First-principles data

* 3C-SiC (F$\bar{4}$3m), defect pair of silicon-site phosphorus and a silicon vacancy defect, 3C polytype, charge -1, spin 1, about Cs symmetry, nucleus: Si with 4 C at 1.83 to 1.91 Å, 1.83 Å from the atom with the most spin, mean of 2 alike: r²SCAN on HSE06 geometries (remark: the isotropic part lacks core polarization) isotropic ²⁹Si hyperfine coupling a 11.3 MHz, axial ²⁹Si hyperfine coupling b (A∥ = a + 2b) -0.38 MHz